Simulation summary

LaFeS3 [Pnma, #62] was studied in DFT-PBEsol, where its calculated band gap equals 0.00 eV. Within DFT-PBEsol, BaCa3Zn2N2As2 [Pm, #6] is found to have a formation energy of -0.89 eV/atom.